rev-vdW-DF2 predicts that CH3CH2CH2C* on Si-terminated NbSi2(10-12) (remark: this method missed its lab check) has an E_f (vs. CH4(g), H2(g)) of 2.43 eV.
DFT-r2SCAN predicts that interstitial H near the interface of SiO2 on Si0.5Ge0.5(001) strained to Si (0.4 Å into the amorphous SiO2 from interface 1, bonded to 1 Si at charge +1, bonded to 1 Si at charge -1, Fermi level at the VBM of Si0.5Ge0.5, against H2 molecules) (remark: one site in one model; not checked against measurements) has a defect formation energy in charge state +1 of 0.10 eV.
HSE06 (relaxed in HSE06) predicts that substitutional Cl at the O site in low-density amorphous InGaZnO4 (ρ = 5.53 g/cm³) (at an O site originally bonded to In at 2.14 Å, In at 2.18 Å, In at 2.25 Å, In at 2.26 Å, Fermi level at the conduction band minimum, against ½Cl2 and ½O2) (remark: a learned potential made the glass; not checked against measurements; one site in one model; the ion has left its site, so it's more like an interstitial near a neutral vacancy) has a formation energy in charge state -1 of 1.61 eV.
rev-vdW-DF2 predicts that Cp adsorbed on Al/Ni-terminated NiAl(110) precovered with 3.7 I per nm² (1.64 nm² cell) (remark: this method missed its lab check on clean surfaces) has an E_f (vs. CH4(g), H2(g)) of 5.24 eV.
DFT-r2SCAN gives molecular O2 trapped interstitially in an amorphous In/Ga/Zn oxide, In:Ga:Zn = 10:1:1 (mean over sites beside voids, Fermi level at the conduction band minimum, against O2 gas) (remark: a learned potential made the glass; not checked against measurements, and a related check on crystals missed; without dispersion) a formation energy in charge state 0 of 0.77 eV, a formation energy in charge state -1 of 0.61 eV and a formation energy in charge state -2 of 0.42 eV.
HISS gives an interstitial N2 molecule in amorphous In-Ga oxide (In:Ga = 1:5) (at a site beside a void where it rests at charge 0 as an N2 molecule, with N bonded to no metal, and N bonded to no metal, Fermi level at the conduction band minimum, against N2 gas) (remark: a learned potential made the glass; not checked against measurements; without dispersion; one site in one model) a formation energy in charge state 0 of 1.45 eV.
r2SCAN+rVV10//rev-vdW-DF2 gives atomic Ru adsorbed on Ru(0001) precovered with 7.9 SiF per nm² (1.02 nm² cell) (remark: the same calculation in rev-vdW-DF2 missed its lab check on clean surfaces; the layer has a lower arrangement that the search missed; the search may have missed a lower arrangement of the layer) a formation energy referenced to solid Ru of 0.96 eV and a weakening of adsorption relative to the clean surface (positive if weaker) of -0.41 eV.
r2SCAN+rVV10//rev-vdW-DF2 predicts that SiH2 adsorbate on Si-terminated RhSi(011) with the MnP structure (lattice axes b < a < c) (remark: the same calculation in rev-vdW-DF2 missed its lab check) has an E_f (vs. SiH4(g), H2(g)) of -1.00 eV.
optB88-vdW//rev-vdW-DF2 predicts that SiI2CH3 adsorbed on Si-terminated PtSi(011) (axes b < a < c) (remark: the same calculation in rev-vdW-DF2 missed its lab check) has an E_form using CH4, SiH4, HI and H2 gases as references of -2.74 eV.
HISS predicts that O-site vacancy in amorphous quaternary In–Ga–Zn–O, In:Ga:Zn = 2:1:3 (mean over sites, Fermi level at the conduction band minimum, against ½O2) (remark: a learned potential made the glass; not checked against measurements) has a formation energy in charge state +2 of 3.89 eV.
rev-vdW-DF2 predicts that NH2 adsorbed on the Mo(110) surface precovered with 8.0 × 10^14 O atoms/cm² (1.12 nm² cell) (remark: this method missed its lab check on clean surfaces) has an E_f (vs. NH3(g), H2(g)) of -1.03 eV and a weakening of adsorption relative to the clean surface (positive if weaker) of 0.21 eV.
HSE06 (relaxed in HSE06) gives amorphous indium gallium zinc oxide (In:Ga:Zn = 1:2:1 in atomic ratio) with interstitial chlorine (at a site where it rests at charge -1 as a chloride ion, with Cl bonded to Zn at 2.27 Å, Zn at 2.67 Å, Fermi level at the conduction band minimum, against ½Cl2) (remark: a learned potential made the glass; not checked against measurements; one site in one model) a formation energy in charge state -1 of -0.58 eV.
HISS gives nitrogen vacancy near the Al2O3/Al0.25Ga0.75N(0001) interface (1.5 Å into the Al0.25Ga0.75N from interface 1, the Ga face, (0001), of Al0.25Ga0.75N against Al2O3, at a site bonded to 1 Al + 3 Ga, Fermi level at the VBM of Al0.25Ga0.75N, against N2 molecules) (remark: one site in one model; the defect moves or rebonds away from this site; not converged with the cell's size; not checked against measurements) a defect formation energy in charge state +3 of -4.02 eV and a defect formation energy in charge state +2 of -1.90 eV.
DFT-r2SCAN gives a neutral V_Al center in scandium trialuminide (Pm-3m) (rich limits set by the pure elements or spontaneous vacancies, ignoring other compounds) (remark: not checked against measurements) an energy of formation at Al-rich chemical potentials of 1.51 eV and an energy of formation at Sc-rich chemical potentials of 0.86 eV.
rev-vdW-DF2 predicts that N adatom on Rh(111) precovered with 4.0 NH per nm² (1.01 nm² cell) (remark: this method missed its lab check on clean surfaces) has an E_f (vs. NH3(g), H2(g)) of 0.47 eV and a weakening of adsorption relative to the clean surface (positive if weaker) of 0.12 eV.
rev-vdW-DF2 predicts that CHCHCC* on Al-terminated Al3Ta(110) (remark: this method missed its lab check) has an E_f (vs. CH4(g), H2(g)) of 5.45 eV.